Simulation summary

- Ga vacancy (V_Ga) near the heterojunction of pseudomorphic Al0.5Ga0.5N with GaN(0001), 6.2 Å inside GaN from its Ga-polar (0001) interface with Al0.5Ga0.5N (interface 1), bonded to 4 N: HSE06 (remark: one site in one model; this method missed its lab check) vertical level above valence band of GaN (charge -2 to -3) 2.93 eV, relaxation energy after the vertical transition (charge -2 to -3) 0.69 eV, vertical level above valence band of GaN (charge -3 to -2) 1.70 eV, relaxation energy after the vertical transition (charge -3 to -2) 0.53 eV, mass-weighted displacement ΔQ between the charge states (-2/-3) 1.8 amu^½ Å